alpha-quartz GeO2, Mg-for-Ge substitution, charge +1, spin 3/2, about C2 symmetry, nucleus: Ge with 4 O at 1.72 to 1.82 Å, 1.82 Å from the atom with the most spin, mean of 2 alike / r²SCAN on HSE06 geometries (remark: a lower, rearranged state exists; the ground state is unsure) / ⁷³Ge quadrupolar coupling constant -41.7 MHz / site spin magnetisation (Voronoi-cell integration) -0.014 electrons